tetragonal ZnSi2As2Te2 (P-421m), (201) surface by r2SCAN (remark: perhaps lowered by a distortion) => surface energy 0.51 J/m²